First-principles data

BiHfMg [I4/mmm] | optB88-vdW | average DOS within approximately ±0.4 eV of the Fermi level 0.446 states/eV per atom